Computed values

crystal & space group & system & theory & remark & result \\
\hline
Ni2Au3CuSn6 & P-3m1 & - & DFT-PBEsol & - & density of states within about 0.4 eV of the Fermi level 0.396 states/eV per atom \\
HfRhP & P31m & neutral Rh on the Hf site, 27-atom simulation cell & DFT-r2SCAN & - & density of states within about 0.4 eV of the Fermi level 0.486 states/eV per atom \\
Fe3PtPd2 & Cmmm & neutral vacancy on the Pt sublattice, 36-atom simulation cell & optPBE-vdW & - & density of states within about 0.4 eV of the Fermi level 0.810 states/eV per atom; spin polarisation near the Fermi level -53.02 %; net spin moment of the cell 57.71 μB; largest spin moment on one atom 2.911 μB \\
W3Si5C8 & Pm & P substituting for C (site 7 of 8), 1 in 16 & DFT-PBEsol & - & density of states within about 0.4 eV of the Fermi level 0.357 states/eV per atom \\
ScGaAl & Pnma & - & DFT (LDA) & - & density of states within about 0.4 eV of the Fermi level 0.563 states/eV per atom \\
Mn3CdGe2 & P6/mmm & - & r2SCAN+rVV10 & - & density of states within about 0.4 eV of the Fermi level 0.490 states/eV per atom; spin polarisation near the Fermi level -25.06 %; largest spin moment on one atom 3.240 μB \\
Ca2Ni3AlSi4 & P-4m2 & neutral Si vacancy (site 3 of 3), 30-atom cell & HISS & - & density of states within about 0.4 eV of the Fermi level 0.332 states/eV per atom \\
ScPtZn & P31m & neutral interstitial C, 27-atom simulation cell & rMS-RPBEl & - & density of states within about 0.4 eV of the Fermi level 0.570 states/eV per atom \\
NbW & P4/nmm & neutral W vacancy, 32-atom cell & DFT-HSE06 & - & density of states within about 0.4 eV of the Fermi level 0.617 states/eV per atom \\
pyrite-type iridium dioxide & - & - & DFT (LDA) & - & density of states within about 0.4 eV of the Fermi level 0.625 states/eV per atom \\
MgPt4PdSb & P4/mmm & - & DFT-HSE06 & - & density of states within about 0.4 eV of the Fermi level 0.287 states/eV per atom \\
La8SnBi4Te3 & R-3m & substitutional Sb impurity at the Bi site (site 1 of 2), sublattice concentration 1/8 & DFT (LDA) & - & density of states within about 0.4 eV of the Fermi level 0.327 states/eV per atom \\
Ca2Ir3Si & R-3m & - & r2SCAN+SOC & - & density of states within about 0.4 eV of the Fermi level 0.646 states/eV per atom \\
cubic perovskite BaMoO3 & - & substitutional Se impurity at the Mo site, with 25% selenium & PBEsol+SOC & doubtful: the average over energy may be far from the value at the Fermi level itself, and can even change the other way & density of states within about 0.4 eV of the Fermi level 0.346 states/eV per atom \\
Hf6CoP2 & P31m & substitutional Zr impurity at the Hf site (11-fold site), sublattice concentration 1/36 & DFT-PBEsol & - & density of states within about 0.4 eV of the Fermi level 0.713 states/eV per atom \\
MgGa & P-6m2 & substitutional In impurity at the Ga site, sublattice concentration 1/18 & DFT-PBEsol & doubtful & density of states within about 0.4 eV of the Fermi level 0.352 states/eV per atom \\
Pd2AgCu9Sn4 & Pm & - & DFT-PBEsol & - & density of states within about 0.4 eV of the Fermi level 0.299 states/eV per atom \\
MgGa6Al & P4/mmm & neutral Mg vacancy, 32-atom cell & DFT (LDA) & - & density of states within about 0.4 eV of the Fermi level 0.381 states/eV per atom \\
CdO (cadmium(II) oxide) & Fm-3m & substitutional Lu impurity at the Cd site, with 25% lutetium & r2SCAN+rVV10 & - & density of states within about 0.4 eV of the Fermi level 0.099 states/eV per atom \\
B2 nickel monoaluminide & - & substitutional Be impurity at the Ni site, sublattice concentration 1/16 & DFT-PBEsol & - & density of states within about 0.4 eV of the Fermi level 0.398 states/eV per atom \\
UFe2B6 & Immm & neutral vacancy on the Fe sublattice, 27-atom simulation cell & DFT-r2SCAN & - & density of states within about 0.4 eV of the Fermi level 0.472 states/eV per atom; spin polarisation near the Fermi level 17.53 %; net spin moment of the cell 11.41 μB; largest spin moment on one atom 1.848 μB \\
Mg7In & Fm-3m & Ga substituting for In, 1 in 8 & BEEF-vdW & doubtful & density of states within about 0.4 eV of the Fermi level 0.422 states/eV per atom \\
Mn4Al13Si4 & I-4m2 & Cu substituting for Mn, 1 in 8 & DFT-HSE06 & - & density of states within about 0.4 eV of the Fermi level 0.311 states/eV per atom; spin polarisation near the Fermi level 10.13 %; net spin moment of the cell 18.13 μB; largest spin moment on one atom 3.116 μB \\
Fe6CoGe & R-3m & neutral Ge on the Co site, 32-atom simulation cell & DFT-r2SCAN & - & density of states within about 0.4 eV of the Fermi level 0.597 states/eV per atom; spin polarisation near the Fermi level -42.30 %; largest spin moment on one atom 2.934 μB \\
La7Zr & Fm-3m & - & SOGGA11 & - & density of states within about 0.4 eV of the Fermi level 1.582 states/eV per atom \\
beta-Mn-type Mo3Al2C & - & - & PBEsol+SOC & - & density of states within about 0.4 eV of the Fermi level 0.662 states/eV per atom \\
Cu3SbSe4 & P-43m & Bi substituting for Se, 1 in 16 & DFT-r2SCAN & - & density of states within about 0.4 eV of the Fermi level 0.417 states/eV per atom \\
Ti2Pt2NiCuAl2 & P-4m2 & substitutional Ag impurity at the Ni site, sublattice concentration 1/4 & N12 & - & density of states within about 0.4 eV of the Fermi level 0.571 states/eV per atom \\
GeSiCSn & Cm & substitutional In impurity at the Ge site (site 1 of 3), sublattice concentration 1/6 & optB86b-vdW & - & density of states within about 0.4 eV of the Fermi level 0.129 states/eV per atom \\
α-ditantalum carbide & - & substitutional Cl impurity at the C site, with 11.1% chlorine & OFR2 & - & density of states within about 0.4 eV of the Fermi level 0.376 states/eV per atom \\
SrCa5Mg4 & P4/mmm & - & DFT-PBEsol & - & density of states within about 0.4 eV of the Fermi level 0.967 states/eV per atom \\
YbRu2P2 & I4/mmm & neutral vacancy on the Yb sublattice, 25-atom simulation cell & DFT-HSE06 & doubtful & density of states within about 0.4 eV of the Fermi level 0.304 states/eV per atom \\